DFT results

[transition-state theory on r2SCAN+rVV10] α-cristobalite SiO2(101) with single silanols (one OH per surface Si) at 4.9 per nm², reaction O-H* + NiCp2 → O-Ni(C5H5)* + CpH (first ligand exchange), 1.63 nm² cell (remark: this method missed its lab check on barriers; the products lie above the transition state): log10 of the rate constant of crossing the barrier in s⁻¹ (from the adsorbed state, 100 °C) = 0.4, log10 of the rate constant of crossing the barrier in s⁻¹ (from the adsorbed state, 200 °C) = 2.8, log10 of the rate constant of crossing the barrier in s⁻¹ (from the adsorbed state, 300 °C) = 4.5, log10 of the rate constant of crossing the barrier in s⁻¹ (from the adsorbed state, 400 °C) = 5.6
[transition-state theory on HSE06-D3(BJ)//r2SCAN+rVV10] H-terminated Si(111) except at the reaction site, reaction Si2H6(g) → SiH3* + SiH3* (dissociative adsorption) at two neighbouring top atoms (bare Si and bare Si), 1.15 nm² cell (remark: r2SCAN+rVV10 missed its lab check on barriers): log10 of the rate constant of crossing the barrier in s⁻¹ (from the adsorbed state, 800 °C) = 9.1, log10 of the rate constant of crossing the barrier in s⁻¹ (from the adsorbed state, 1000 °C) = 9.5
[transition-state theory on RPBE//r2SCAN+rVV10] otherwise bare Si(001)-2×1 surface with a full top layer of Ge atoms, reaction BH3(g) → BH2* + H* (dissociative adsorption) at the two atoms of one dimer (bare Ge and bare Ge), 2.36 nm² cell (remark: r2SCAN+rVV10 missed its lab check on barriers): log10 of the rate constant of crossing the barrier in s⁻¹ (from the adsorbed state, 400 °C) = 12.0, log10 of the rate constant of crossing the barrier in s⁻¹ (from the adsorbed state, 600 °C) = 12.3